Computed values

Calculations on the (0 1 0) face of CdZn₂SSe₂ in Cm, #8 (8.1 Å film) with HSE06@PBE yield a theoretical band-gap energy of 2.67 eV.
Calculations on the (100) surface of Al5P3As2 in Imm2 (7.9 Å film) with r2SCAN (remark: doubtful: it includes the strain energy of another functional's geometry) yield a surface energy σ of 0.95 J/m².
Calculations on the V_Te⁰ defect (site 1 of 3) in SnGe₄Se₂Te₃ in Cm, #8 (30-atom cell) with r2SCAN yield a theoretical largest gap near EF of 0.371 eV and a theoretical electronic gap between occupied and empty levels of 0.371 eV.
Calculations on the (112̄0) face of CaCuP in P6₃/mmc, #194 (8.0 Å film) with r2SCAN yield a surface energy σ of 1.20 J/m².
With PBEsol, we obtain for the (112̄0) face of In₂AlAs₃ in P3m1, #156 (8.4 Å film) an ionization energy of 5.09 eV.
With PBE, we obtain for the (1 1 0) face of BaFe₂S₃ in Cmcm, #63 (6.8 Å film) (remark: doubtful) a surface energy σ of 0.32 J/m².
With PBE, we obtain for a (0001)-cut slab of antimony (about 15 Å thick, with Bi for the outermost Sb) an electron work function of 3.76 eV.
Calculations on the (0001) face of C40 chromium disilicide in P6₂22, #180 (10.5 Å film) with r2SCAN yield an electron work function of 4.21 eV. Experimentally, CrSi2 (C40, P6222) has a work function of 3.9 eV.
Calculations on Pb₄SnSe₄Te in R3m, #160 with r2SCAN (remark: doubtful: it includes the strain energy of another functional's geometry) yield a formation energy of -0.60 eV per atom.
With MACE-MPA-0 (machine-learned potential), we obtain for the (0 1 0) face of NbWSi₄ in P2₁/m, #11 (4.6 Å film) a surface energy σ of 1.76 J/m².
With BLYP, we obtain for the (10-10) surface of hexagonal NiSe in P63/mmc (12.6 Å film) an average DOS within approximately ±0.2 eV of the Fermi level of 0.890 states/eV per atom.
With PBEsol, we obtain for Y₄Sb₂S₃ in P6̄m2, #187 a V/N of 26.5 A^3/atom.
With LDA, we obtain for a freestanding sheet of Sc₃BiS₂Se₂Te₂ an avg. NN distance rNN of 2.645 Å, a distance between the outermost atomic planes of 6.455 Å, an a-axis lattice constant of 3.833 Å, a b-axis lattice constant of 6.804 Å, an average distance from Bi to its 6 nearest neighbors of 2.967 Å and an average distance from Sc to its 6 nearest neighbors of 2.684 Å.
Calculations on the (112̄0) face of MgZnSSe in P3m1, #156 (8.1 Å film) with r2SCAN yield a CBM depth below vacuum of 3.28 eV.
Calculations on TiNbO₄ in P4̄2₁m, #113 with r2SCAN (remark: doubtful) yield an average DOS within approximately ±0.4 eV of the Fermi level of 0.403 states/eV per atom and a spin polarization ratio near the Fermi energy of 70.79 %.
With PBEsol, we obtain for a (100)-cut slab of RuCoGeSi (about 14 Å thick (on the ordered crystal's own axes), with Pd for the outermost Ge) an avg. NN distance rNN of 2.338 Å, a distance between the outermost atomic planes of 12.73 Å and a shortest interatomic distance between a substituted site and the remainder of the film of 2.472 Å.
With LDA, we obtain for the (11-20) surface of delta-WN in P-6m2 (4.3 Å film) an average DOS within approximately ±0.2 eV of the Fermi level of 0.630 states/eV per atom.
With PBEsol, we obtain for Al₂NP in P3m1, #156 an a-axis lattice constant of 3.460 Å and a cell parameter along the c axis of 5.788 Å.
With PBE, we obtain for the (1 0 1) face of Na₂Zn in I4/mcm, #140 (6.7 Å film) (remark: doubtful) an average DOS within approximately ±0.2 eV of the Fermi level of 0.522 states/eV per atom.
With PBEsol, we obtain for the (010) surface of ZrS2 in P21/c (9.5 Å film) a CBM depth below vacuum of 3.39 eV.
With PBE, we obtain for LiAgTaNbO₆ in R3, #146 a theoretical band-gap energy of 2.16 eV.
With r2SCAN, we obtain for the W_Mo defect (site 1 of 2) in delta-molybdenum mononitride in P6₃mc, #186 (1 in 16) an average DOS within approximately ±0.4 eV of the Fermi level of 0.375 states/eV per atom.
With PBEsol, we obtain for SrTaNO₂ in Pmc2₁, #26 a formation energy of -2.50 eV per atom.
Calculations on magnesium metaphosphate in C2/m, #12 with LDA yield an average distance from P to its 4 nearest neighbors of 1.617 Å.
With PBE, we obtain for RhCo in P6̄m2, #187 a formation energy of 0.05 eV per atom.
With LDA, we obtain for the (112̄0) face of ZrMoCN in P3m1, #156 (9.0 Å film) an average DOS within approximately ±0.2 eV of the Fermi level of 0.486 states/eV per atom.
With rev-vdW-DF2, we obtain for ZrSnS₂Se₂ in Pm, #6 a bulk modulus B0 of 31 GPa.
With PBE+D3(BJ), we obtain for a freestanding sheet of Hg₂AsI in R3m, #160 (2 layers) an avg. NN distance rNN of 2.692 Å, a distance between the outermost atomic planes of 11.81 Å and an average spacing between adjacent layers of 7.654 Å.
With PBE+D3(BJ), we obtain for Bi₂Sb₂Se₃Te₃ in Cm, #8 an average spacing between adjacent layers of 9.752 Å.
With PBE, we obtain for the (110) surface of CaV2O6 in C2/m (6.9 Å film) an ionization energy of 7.41 eV.
Calculations on the Mo_Ti defect in ZrTi₂N₃ in P3̄m1, #164 (1 in 8) with PBE yield an energy of substitution of 2.89 eV.
With SevenNet-l3i5 (machine-learned potential), we obtain for SrSc₂HfGe₂ in I4mm, #107 an elastic stiffness c44 of 22.25 GPa.